Ta2HgO6 (space group No. 136) by SevenNet-l3i5 (machine-learned potential) → ΔEf -2.23 eV per atom
ZrSrN2 (space group No. 122), at 4.5 GPa by HSE06 → atomic volume 16.8 Å³ per atom
PS3F (space group No. 7) by LDA (remark: doubtful: it includes the strain energy of another functional's geometry) → ΔEf -0.75 eV per atom
Ba3Li3CdAu4 (space group Cm), on the lattice of Ba3Mg3CdAu4 by PBEsol → D(E) averaged from about 0.4 eV below to about 0.4 eV above EF 0.520 states/eV per atom